First-principles data

| Crystal | Symmetry | System | Method | Remark | Highest optical phonon frequency at Γ [cm^-1] |
|---|---|---|---|---|---|
| tetragonal SrPdCuGe₂ (strontium palladium copper germanide) | I-4m2 | P = 4 GPa | PET-OMAD-S (machine-learned potential) | without LO-TO splitting | 231 |